Simulation summary

| compound | symmetry | functional | result |
|---|---|---|---|
| BaSe2 (barium diselenide) | Cm, no. 8 | r²SCAN+rVV10 shifted to the HSE06 gap | static index of refraction (electronic only) 2.37; optical dielectric constant 5.63; index of refraction at 589 nm 2.73; birefringence in the long-wavelength limit 0.609; Δn at 589 nm 0.961; direct-transition absorption onset at α = 1 × 10⁴ cm⁻¹ 2.22 eV |
| SrLaAuSeS2 | Cmcm, no. 63 | r²SCAN+rVV10 shifted to the HSE06 gap | static index of refraction (electronic only) 2.56; optical dielectric constant 6.57; index of refraction at 589 nm 2.78; birefringence in the long-wavelength limit 0.048; Δn at 589 nm 0.075; direct-transition absorption onset at α = 1 × 10⁴ cm⁻¹ 2.50 eV |
| Cs4Ac3BiS8 | R-3m, no. 166 | r²SCAN+rVV10 shifted to the HSE06 gap | static index of refraction (electronic only) 2.22; optical dielectric constant 4.91; index of refraction at 589 nm 2.34; birefringence in the long-wavelength limit 0.094; Δn at 589 nm 0.122; Abbe coefficient 13 |
| K3Bi5Cu2S10 | Pnnm, no. 58 | r²SCAN shifted to the HSE06 gap + SOC | static index of refraction (electronic only) 3.07; optical dielectric constant 9.43; index of refraction at 589 nm 3.84; birefringence in the long-wavelength limit 0.215; Δn at 589 nm 0.431; direct-transition absorption onset at α = 1 × 10⁴ cm⁻¹ 1.22 eV |